DFT results

## Sc₄CoNi₂ (I4/mmm)
r²SCAN results
net moment: 0.24 μB/atom

## Sr₂Si₅N₈ (Pmn2₁)
r²SCAN results
net moment: 0.00 μB/atom

## TiCrC₂ (P6₃/mmc)
r²SCAN results
net moment: 0.00 μB/atom

## Ag₃SbO₄ (P4₁22)
r²SCAN+rVV10 results
net moment: 0.00 μB/atom

## CuGa₃As₂Se₂ (P4̄m2)
r²SCAN+rVV10 results
net moment: 0.00 μB/atom

## Ba₂Ag₂VF₁₂ (P1̄)
r²SCAN+U results
net moment: 0.00 μB/atom

## Mg₈ZnN₆ (P6₃/mcm)
r²SCAN results
net moment: 0.00 μB/atom

## TbFeO3 (Pnma)
r²SCAN+U results
remark: 4f moments left out
net moment: 0.00 μB/atom

## ZnAlSbTe (P3m1)
r²SCAN+rVV10 results
net moment: 0.00 μB/atom

## tetragonal sodium tetrathiophosphate
r²SCAN results
net moment: 0.00 μB/atom

## LiBSe2 (I-42d)
r²SCAN results
net moment: 0.00 μB/atom

## Hf₃V₂Ga₆ (Pmmn)
r²SCAN results
net moment: 0.00 μB/atom

## PtCrO₄ (Cmmm)
HSE06 results
net moment: 0.00 μB/atom

## MgNi₂Si₂ (I4/mmm)
r²SCAN results
net moment: 0.00 μB/atom

## In₈BiP₇ (F4̄3m)
r²SCAN+rVV10 results
net moment: 0.00 μB/atom

## SrMn₂Sb₂ (I4/mmm)
r²SCAN results
net moment: 0.00 μB/atom

## Ga₃VO₇ (R3m)
r²SCAN+U results
net moment: 0.00 μB/atom

## TiNb₂C₃ (P3̄m1)
r²SCAN results
net moment: 0.00 μB/atom

## Al₄SiC₄ (Pnma)
r²SCAN results
net moment: 0.00 μB/atom

## Ba₃SbBO₃ (P6₃/mmc)
r²SCAN results
net moment: 0.00 μB/atom

## Y₂PtSi₂ (C2/m)
r²SCAN results
net moment: 0.10 μB/atom

## Ge5Te6 (R-3m)
rev-vdW-DF2 results
net moment: 0.00 μB/atom

## NaMo6Se8 (R-3)
r²SCAN results
net moment: 0.00 μB/atom

## LiAlTiO₄ (P4₃22)
r²SCAN results
net moment: 0.00 μB/atom